Computed values

When the (001) surface of Mo3Al2C [P4132] (6.8 Å film) is calculated with r2SCAN meta-GGA, the workfunction is 4.3 eV.

We ran r2SCAN meta-GGA on a neutral Ag interstitial in Ag2CuSe4Sn [I-4, #82] (32-atom cell, from the pure elements) and found that its formation energy E_f is 0.2 eV.

We ran DFT (PBEsol) on the (100) face of AgAl2Co [I-4m2, #119] (11.0 Å film) and found that its surface energy σ is 1.7 J/m².

We ran HSE06 hybrid DFT on the (101) surface of TiNb2Mo3 [P4/mmm] (12.0 Å film) and found that its density of states within about 0.2 eV of the Fermi energy is 0.774 states/eV per atom.

We ran r2SCAN meta-GGA on Ba8Mg [I4/mmm, #139] and found that its density of states within about 0.4 eV of the Fermi energy is 1.371 states/eV per atom.

We ran r²SCAN+rVV10 on the (110) surface of VW3Cr4 [P4/mmm] (4.2 Å film) and found that its density of states within about 0.2 eV of the Fermi energy is 1.362 states/eV per atom.

We ran HSE06+D3(BJ) on a Re-on-Ta substitution (site 3 of 3) in Se2Ta [P-6m2, #187] (1 in 12) and found that its density of states within about 0.4 eV of the Fermi energy is 0.493 states/eV per atom.

We ran HISS on neutral antisite Co on the Ge sublattice in Co4Ge2Si2Zr3 [Immm, #71] (33-atom cell) and found that its density of states within about 0.4 eV of the Fermi energy is 0.329 states/eV per atom.

We ran HSE12s on a thin (11-20)-oriented layer of Fe2LaSi (about 8 Å thick (on the ordered crystal's own axes), with Mn for the outermost Fe) and found that its net magnetization is 1.6 μ_B/atom.

We ran r2SCAN meta-GGA on the (001) surface of Y2Te3 [Fddd] (6.4 Å film) and found that its CBM depth below vacuum is 3.5 eV.

When CsRbSe6 [P1, #1] is calculated with MS-B86bl (remark: doubtful: it includes the strain energy of another functional's geometry), the energy relative to the composition-weighted average of CsSe3 and RbSe3 in their P-1 forms is 2.210 meV per atom.

When an Ag-on-Mg substitution (next to 2 Al, 2 In and 8 Mg) in AlInMg6 [P4/mmm, #123] (4.17% Ag) is calculated with DFT (PBEsol), the density of states within about 0.4 eV of the Fermi energy is 0.404 states/eV per atom.

We ran r2SCAN meta-GGA on a Sb-on-S substitution (site 3 of 7) in Cd4HgS7Zn2 [Cm, #8] (1 in 21) and found that its substitutional energy is 2.8 eV.

When the (100) face of CO5Ti4 [C2/m, #12] (6.1 Å film) is calculated with LDA+U, the workfunction is 3.3 eV.

We ran HSE06 hybrid DFT on the (010) face of Ge2Hf2Pt [C2/m, #12] (6.1 Å film) and found that its density of states within about 0.2 eV of the Fermi energy is 0.482 states/eV per atom.

We ran r2SCAN meta-GGA on P substituting for Sb (4-fold site) in LaIrPdSb2 [Cmme] (1 in 12) and found that its unit-cell parameter a is 6.521 Å, its b is 6.535 Å, its c-axis lattice parameter is 10.32 Å, its ⟨d_NN⟩ (dopant site, 4-fold coordination) is 2.421 Å and its volume change per atom is -1.836 %.

We ran HSE06 hybrid DFT on GaN2Ti4 [Cmcm, #63] and found that its E_form is -1.3 eV atom⁻¹.

We ran MACE-MPA-0 (machine-learned potential) on the (110) face of MoRu4Ti5 [P4/mmm, #123] (8.6 Å film) and found that its surface energy σ is 2.4 J/m².

When the (110) face of Nb5Te4 [I4/m, #87] (14.5 Å film) is calculated with r2SCAN meta-GGA, the mean NN distance is 2.787 Å, the separation of the film's two opposite outermost atomic planes is 12.45 Å and the shortest interatomic distance is 2.647 Å.

When a Sb-on-Al substitution in Heusler AlCu2Ti (1 in 8) is calculated with HSE06 hybrid DFT, the substitutional energy is 1.3 eV.

We ran HSE06 hybrid DFT on InMg5Zn2 [Fmmm, #69] and found that its density of states within about 0.4 eV of the Fermi energy is 0.342 states/eV per atom.

We ran EAM (force field) on Ti2PdNi2 [P4/mbm] and found that its Voigt–Reuss–Hill shear modulus is 33.85 GPa, its polycrystalline Young's modulus (Hill) is 93.04 GPa, its C11 is 153.5 GPa, its C12 is 99.80 GPa, its C13 is 118.0 GPa and its C33 is 132.8 GPa.

We ran PBEsol+DMFT on MgZr3Co2 [P4/mmm] and found that its largest lasting magnetic moment of any d shell in the paramagnetic regime is 0.440 Bohr magnetons, its maximum instantaneous local moment of a d shell is 1.488 Bohr magnetons and its ratio of the quasiparticle effective mass to the band mass is 1.410.

When Mo8TaW2 [C2/m, #12] is calculated with r²SCAN+SOC (remark: doubtful: it includes the strain energy of another functional's geometry), the E_form is -0.1 eV atom⁻¹.